Computed values

Compound  Space group  Case  Functional  Remark  Result
Sr2ZrPbO6  I4/m  -  SevenNet-0 (machine-learned potential)  -  V/N 14.9 Å^3/atom
TaCo  Immm  -  rSCAN  -  electronic density of states near the Fermi level (within about 0.2 eV) 0.723 states/eV per atom
ilmenite-type zinc metatitanate  -  uniaxial [0001] strain of -1%  DFT (r2SCAN)  -  electron effective mass m* 3.19 m_e
BAl3P2As2  Cmm2  -  DFT-PBEsol  doubtful  static dielectric constant ε0 12.1